First-principles data

Mn6Co5Ga [Pmmm] | r²SCAN | mass density 8.05 g/cm^3 | ΔE vs. competing phases 44 meV/atom | cohesion energy 4.00 eV per atom | density of states at the Fermi energy 0.37 per eV per atom
orthorhombic holmium vanadium boride (HoVB4) [Pbam] | r²SCAN | mass density 7.26 g/cm^3 | ΔE vs. competing phases -36 meV/atom | density of states at the Fermi energy 0.17 per eV per atom
tetragonal strontium copper oxide (SrCu2O2) [I4_1/amd] | r²SCAN | mass density 5.61 g/cm^3 | ΔE vs. competing phases 29 meV/atom | cohesion energy 4.58 eV per atom [lab value: density = 5.51 g/cm³ (single crystal, direct density measurement)]
tetragonal Fe7Ni5 intermetallic [P4/mmm] | r²SCAN | mass density 8.38 g/cm^3 | ΔE vs. competing phases 15 meV/atom | cohesion energy 4.74 eV per atom | density of states at the Fermi energy 0.63 per eV per atom
trigonal Sc3CuGa2 intermetallic [P-3m1] | r²SCAN | mass density 5.15 g/cm^3 | ΔE vs. competing phases 32 meV/atom | cohesion energy 4.15 eV per atom | density of states at the Fermi energy 0.56 per eV per atom
cubic Ta2WRu intermetallic [Fm-3m] | r²SCAN | mass density 16.56 g/cm^3 | ΔE vs. competing phases -17 meV/atom | cohesion energy 7.87 eV per atom | density of states at the Fermi energy 0.25 per eV per atom
Sr2Al3Si [Pmm2] | r²SCAN | mass density 2.95 g/cm^3 | ΔE vs. competing phases 13 meV/atom | cohesion energy 3.55 eV per atom | density of states at the Fermi energy 0.31 per eV per atom
orthorhombic lanthanum ferrite [Pnma] | r2SCAN+U+rVV10 | mass density 6.66 g/cm^3 | ΔE vs. competing phases -101 meV/atom [lab value: density = 6.705 g/cm³ (orthorhombic perovskite, Pbnm, powder, XRD Rietveld refinement)]
BaCN2 [R-3c] | r²SCAN | mass density 3.68 g/cm^3 | ΔE vs. competing phases 53 meV/atom | cohesion energy 5.70 eV per atom [lab value: BaCN2 (orthorhombic, Pn21a or Pnma): density = 3.11 g/cm³ (single crystal, X-ray density, X-ray diffraction)]
tetragonal ordered HgSn0.5Si0.5As2 [I-4] | r2SCAN+rVV10 | mass density 6.79 g/cm^3 | ΔE vs. competing phases 28 meV/atom | cohesion energy 2.78 eV per atom | density of states at the Fermi energy 0.00 per eV per atom
NaNi4As12 [Im-3] | r²SCAN | mass density 6.49 g/cm^3 | ΔE vs. competing phases 45 meV/atom | cohesion energy 3.40 eV per atom | density of states at the Fermi energy 0.68 per eV per atom
tetragonal Zn2PI [I-42d] | r²SCAN | mass density 4.67 g/cm^3 | ΔE vs. competing phases -12 meV/atom | cohesion energy 2.35 eV per atom
monoclinic calcium iron nitride (Ca2FeN2) [C2/m] | r²SCAN | mass density 3.49 g/cm^3 | ΔE vs. competing phases -27 meV/atom | cohesion energy 4.58 eV per atom
monoclinic GeSeS [P2_1/c] | r²SCAN | mass density 3.69 g/cm^3 | ΔE vs. competing phases 8 meV/atom | cohesion energy 3.46 eV per atom [lab value: GeSeS (β): density = 3.6 g/cm³ (phase obtained by shock compression)]
TiO [P-62m] | GGA-PBEsol | mass density 5.27 g/cm^3 | ΔE vs. competing phases -73 meV/atom | density of states at the Fermi energy 0.11 per eV per atom [lab value: TiO (fcc, Fm-3m): density = 4.95 g/cm³]
trigonal Bi3SeS2 [P-3m1] | r2SCAN+D4 | mass density 7.43 g/cm^3 | ΔE vs. competing phases 44 meV/atom
Zn2PN3 [Cmc21] | r²SCAN | mass density 5.40 g/cm^3 | cohesion energy 4.00 eV per atom
YNi4As2 [P42/mnm] | r²SCAN | mass density 8.10 g/cm^3 | ΔE vs. competing phases 9 meV/atom | cohesion energy 4.71 eV per atom | density of states at the Fermi energy 0.73 per eV per atom
rhombohedral Ti3V2Mn3 intermetallic [R3m] | r²SCAN | mass density 6.03 g/cm^3 | ΔE vs. competing phases 52 meV/atom | cohesion energy 4.23 eV per atom | density of states at the Fermi energy 0.94 per eV per atom
Ga4GeSb2Se [I-42m] | r2SCAN+rVV10 | mass density 5.39 g/cm^3 | ΔE vs. competing phases 27 meV/atom | cohesion energy 3.31 eV per atom
tetragonal ordered Mg0.25Zn0.75O [I4/mmm] | r²SCAN | mass density 6.13 g/cm^3 | ΔE vs. competing phases 73 meV/atom | cohesion energy 4.07 eV per atom
monoclinic C2H6SeSCl2 [Cm] | r2SCAN+rVV10 | mass density 2.10 g/cm^3 | ΔE vs. competing phases 61 meV/atom | cohesion energy 3.40 eV per atom
triclinic copper nickel selenide (CuNiSe2) [P-1] | r²SCAN | mass density 6.47 g/cm^3 | ΔE vs. competing phases 33 meV/atom | cohesion energy 3.66 eV per atom | density of states at the Fermi energy 0.37 per eV per atom
Ca2IrIn8 [P4/mmm] | r²SCAN | mass density 7.44 g/cm^3 | ΔE vs. competing phases 14 meV/atom | cohesion energy 3.19 eV per atom | density of states at the Fermi energy 0.37 per eV per atom